Calculated properties

## MoF5(g) + 5/2 CH3CH(CH3)OH(g) → Mo(s) + 5/2 CH3C(CH3)O(g) + 5 HF(g)
RPBE//rev-vdW-DF2 results
remark: this method missed its lab check, putting depositions too far uphill
ZPE-uncorrected reaction energy (electronic energies only): 2.14 eV
reaction Gibbs energy at 200 °C with all gaseous species at partial pressures of 1 bar: -0.85 eV
reaction Gibbs energy at 300 °C with all gaseous species at partial pressures of 1 bar: -1.41 eV
reaction Gibbs energy at 400 °C with all gaseous species at partial pressures of 1 bar: -1.97 eV

## the reaction Ru(cymene)(tmm)(g) + 19 O2(g) → Ru(s) + 14 CO2(g) + 10 H2O(g), cymene: p-cymene, tmm: trimethylenemethane
RPBE//rev-vdW-DF2 results
remark: this method missed its lab check, putting depositions too far uphill
ZPE-uncorrected reaction energy (electronic energies only): -77.83 eV
reaction Gibbs energy at 200 °C with all gaseous species at partial pressures of 1 bar: -79.78 eV
reaction Gibbs energy at 300 °C with all gaseous species at partial pressures of 1 bar: -80.27 eV
reaction Gibbs energy at 400 °C with all gaseous species at partial pressures of 1 bar: -80.78 eV